{"compound": "Ta2WMoCo8", "space_group": "P3m1, #156", "method": "EAM (force field)", "incompressibility [GPa]": 192}
{"compound": "Hf4Mn", "space_group": "Ibam", "system": "+1% biaxial strain in the (001) plane, other dimensions held", "method": "PBEsol", "remark": "doubtful", "magnetic moment [Bohr magnetons per atom]": 0.13}
{"compound": "Zr5In3", "space_group": "Cmmm, #65", "method": "PET-OMAD-S (machine-learned potential)", "formation energy per atom [eV atom⁻¹]": -0.31}
{"compound": "TiVB2", "space_group": "Pmc2_1, #26", "system": "pressure: 5 GPa", "method": "r2SCAN", "distance from B to its farthest first-shell neighbor [angstrom]": 1.777, "volume change [%]": -1.954}
{"compound": "C6H5BrN2", "space_group": "P-1, #2", "method": "r²SCAN+D3(BJ)", "formation energy per atom [eV atom⁻¹]": -0.06}
{"compound": "GdAg2In", "space_group": "Fm-3m", "system": "+6.75% shear strain between [110] and [001]", "method": "WC", "electronic DOS in a window of about ±0.2 eV centered on the Fermi energy [states/eV per atom]": 0.433, "average band velocity magnitude at E_F [10⁵ m/s]": 5.939, "spin polarization near the Fermi level [%]": -23.79, "largest on-site spin moment [μB]": 6.995}
{"compound": "Li2Ta2SeTe3", "space_group": "P3m1", "system": "at 4 GPa", "method": "r2SCAN", "average electron effective mass [m₀]": 0.44}
{"compound": "TaCo", "space_group": "Immm, #71", "method": "vdW-DF-C09", "remark": "doubtful: it includes the strain energy of another functional's geometry", "energy per atom referenced to the Pnma structure [meV per atom]": 54.77}